Within DFT (r2SCAN), La2Pd4As3Te (P-4m2, #115) is found to have an electronic density of states near the Fermi level (within about 0.4 eV) of 0.453 states/eV per atom.

Mn3Fe4Co2Ni (Pmmm) was studied in DFT-PBEsol (remark: doubtful), where its lowest zone-centre optic mode frequency (negative when imaginary) equals 76.75 cm^-1.

Within vdW-DF2, a neutral Zn vacancy (6-fold site) in CaZn2 (P63/mmc) (36-atom cell) is found to have an electronic density of states near the Fermi level (within about 0.4 eV) of 0.516 states/eV per atom.

HfNbS2Te2 (P2/m, #10) was studied in r²SCAN+D3(BJ), where its E_form equals -1.14 eV atom⁻¹.

Within DFT-PBEsol, a neutral Se vacancy (next to 3 Mg and 1 Mn) in BaMg2MnSe4 (Cmcm) (32-atom cell) (remark: doubtful: it relaxed to a cell whose proportions differ from the given one's by over 8%) is found to have a total spin magnetic moment of the cell of 0.000 Bohr magnetons and a largest atomic spin magnetic moment of 4.216 Bohr magnetons.

Au2Cu13 (P-1) was studied in HSE12, where its electronic density of states near the Fermi level (within about 0.4 eV) equals 0.218 states/eV per atom.

Within vdW-DF3-opt2, an atomically thin sheet of TiSnPtSe6 (P312, #149) (2 layers) is found to have a conduction band minimum below the vacuum level of 5.55 eV.

A sheet of Sb3Se4 (C2/m) (2 layers) was studied in r²SCAN+D3(BJ), where its vertical height h between the lowest and highest atoms equals 22.75 angstrom and its average interlayer distance d equals 12.76 angstrom.

An atomically thin sheet of HgBr2 (P-3m1, #164) (3 layers) was studied in PET-OMat-S+D3(BJ) (machine-learned potential), where its energy of cleavage equals 0.21 J/m².

Within hybrid DFT (HSE06), Ba2GaSnAs (010) (P21/m, #11) (9.2 Å film) (remark: doubtful: it includes the strain energy of another functional's geometry) is found to have a surface energy of 0.67 J/m².

Ta_Te in beta-TeO3 (1 in 8) was studied in DFT (r2SCAN), where its a-axis lattice constant equals 4.991 angstrom, its c equals 13.17 angstrom, its mean dopant–neighbour distance over the 6 closest atoms equals 1.956 angstrom and its change in average atomic volume equals 2.595 %.

Neutral Sb_As (next to 1 Al and 3 Ga) in Ga2Al2AsSb3 (Pm, #6) (32-atom cell, from the pure elements) was studied in DFT (r2SCAN), where its ΔEf equals 0.39 eV.

Within DFT-PBEsol, Ba2Zn (110) (I4/mmm, #139) (5.7 Å film) is found to have a surface energy of 0.42 J/m².

Within SG4, RbZnInAs2 (C2/m, #12) is found to have an effective mass of electrons of 0.09 m_0.

Within PBE0-1/3, chalcopyrite CdGeAs2 is found to have a calculated largest eigenvalue gap in the neighborhood of the Fermi level of 1.510 eV and a calculated electronic gap between occupied and empty levels of 1.510 eV. When it is measured, the band gap is 0.53 eV (chalcopyrite, 298 K).

An atomically thin sheet of NbOBr2 (C2, #5) (2 layers) was studied in mTASK, where its ionization potential (IP) equals 5.89 eV.

Within OFR2, Co_Pd (next to 3 Ag, 6 Pd and 5 Sc) in Sc3Pd4Ag (R-3m, #166) (1 in 16) is found to have an electronic density of states near the Fermi level (within about 0.4 eV) of 0.609 states/eV per atom.

Ba4CuPt7 (P2/m, #10) (far pair) was studied in DFT (r2SCAN), where its shortest Cu···Cu pair distance d_min equals 5.621 angstrom.

Within PET-OMat-S (machine-learned potential), BaCaGa6SiGe (Amm2, #38) is found to have an arithmetic mean of the Voigt and Reuss shear moduli of 15.97 GPa, an E_VRH of 43.27 GPa, a largest normal-mode wavenumber at the simulation cell's Brillouin-zone center of 289.1 cm^-1, an enthalpy of mixing ΔH_mix from the Amm2 end members Ba2Ga6SiGe and Ca2Ga6SiGe of 8.001 meV per atom, a Poisson's ratio (Voigt–Reuss–Hill average) of 0.355 and a polycrystalline P-wave velocity of 3.677 km s⁻¹.

Within hybrid DFT (HSE06), neutral H_i in Ba3Sc2NbO9 (P-3m1, #164) (30-atom cell, from the pure elements) (remark: doubtful: it includes the strain energy of another functional's geometry) is found to have a ΔEf of -2.38 eV.

A neutral Sr-on-Cs antisite (14-fold site) in Cs2Sr2AsSb (P4mm) (24-atom cell) was studied in DFT (r2SCAN), where its average outward relaxation of the first-neighbor shell around the defect equals -0.007 angstrom and its max. displacement of host atoms equals 0.377 angstrom.

Within DFT (r2SCAN), LiInF3 (P-1) is found to have an effective mass of electrons of 0.84 m_0.

Within r²SCAN+SOC, Ir2Ga9 (Pc, #7) is found to have an electronic density of states near the Fermi level (within about 0.4 eV) of 0.207 states/eV per atom.

Ba2AgAuAs2 (P-6m2, #187) was studied in r²SCAN+SOC, where its electronic density of states near the Fermi level (within about 0.2 eV) equals 0.020 states/eV per atom.

Within DFT (r2SCAN), the (010) surface of LaAsS (Pnma) (9.8 Å film) is found to have a mean nearest-neighbour distance of 2.776 angstrom, a height difference between the highest and lowest nuclei in the film of 8.017 angstrom and a smallest interatomic separation of 2.658 angstrom.

Within DFT-PBEsol, Fe substituting for Si (site 1 of 2) in two-layer pseudowollastonite (CaSiO3) (C2/c) (1 in 6) is found to have a substitution energy E_sub of 5.91 eV.

Neutral Ni_In in Ni4AuIn (F-43m, #216) (24-atom cell, from the pure elements) was studied in DFT (r2SCAN) (remark: not the ground state; doubtful), where its ΔEf equals 1.16 eV.

P_O (2-fold site) in NaBiHf2O6 (R3, #146) (1 in 18) was studied in DFT (r2SCAN), where its substitution energy E_sub equals 6.34 eV.

CdBiO3 (R3, #146) was studied in DFT-PBEsol, where its cell volume per atom equals 14.3 Å³/atom.

Within hybrid DFT (HSE06), PbCl2F (I4/mmm, #139) is found to have a hole conductivity effective mass (directional harmonic mean) of 0.485 m_0.

Co4Si5 (P21/m, #11) was studied in hybrid DFT (HSE06), where its electronic density of states near the Fermi level (within about 0.4 eV) equals 0.132 states/eV per atom.

Neutral In_i in Ag6InAl (R-3, #148) (32-atom cell) was studied in TM, where its electronic density of states near the Fermi level (within about 0.4 eV) equals 0.279 states/eV per atom.